DFT results

According to DFT-HSE06, Cs<sub>3</sub>TlNi<sub>2</sub>F<sub>9</sub> (space group P-3m1) has a computed bandgap energy of 1.02 eV.